{"formula": "MnCrAl2O4Cl4", "sg": "Fmm2", "case": "two-dimensional crystal, layer count 2", "xc": "LDA+U", "net moment [μB per atom]": 0.6}
{"formula": "MnPtSe2S2", "case": "two-dimensional crystal", "xc": "HSEsol", "net moment [μB per atom]": 0.5}
{"formula": "(111) Ni3In surface", "sg": "Pm-3m", "case": "8.6 Å thin film", "xc": "RPBE", "net moment [μB per atom]": 0.2}
{"formula": "Gd4O4SeS", "sg": "P2/m", "xc": "GGA-PBE", "net moment [μB per atom]": 2.8}
{"formula": "Sr2MnO4", "case": "slab cut parallel to the (001) plane, ~12 Å thick", "xc": "GGA-PBE", "remark": "not the ground state", "net moment [μB per atom]": 0.4}
{"formula": "(110) Co3Pd surface", "sg": "Pmmm", "case": "4.1 Å thin film", "xc": "GGA-PBE", "net moment [μB per atom]": 1.5}
{"formula": "Fe2TiO5", "sg": "Cmcm", "case": "(001) surface, 10.1 Å film", "xc": "GGA-PBE", "remark": "not the ground state", "net moment [μB per atom]": 1.2}
{"formula": "MnFe2", "sg": "P-3m1", "xc": "r²SCAN", "net moment [μB per atom]": 1.9}
{"formula": "(110) CoCuAl surface", "sg": "F-43m", "case": "3.9 Å thin film", "xc": "GGA-PBEsol", "net moment [μB per atom]": 0.4}
{"formula": "CdAlCrS4", "sg": "Imma", "xc": "DFT-LDA", "net moment [μB per atom]": 0.4}
{"formula": "MnZnTe2", "case": "slab cut parallel to the (10-10) plane, ~11 Å thick", "xc": "PW91", "net moment [μB per atom]": 1.2}
{"formula": "CrSn2", "sg": "P6422", "xc": "GGA-PBEsol", "net moment [μB per atom]": 0.8}